First-principles data

crystal & system & functional & remark & solution energy relative to bixbyite Gd₂O₃ and monoclinic HfO₂ [eV per Gd] \\
\hline
unsupported (111) nanosheet comprising 6 cationic layers of orthorhombic Pca21-HfO₂ & polar axis c, OH⁻ and H⁺ added on the positive and negative faces (1 × each), co-doped 2 Gd for Hf and 1 O vacancy per 45 Å² cell, dopants in the middle layers & one-shot HSE06 on r2SCAN+rVV10 orbitals and geometries & not checked against measurements; the doped film is only metastable & 0.255 \\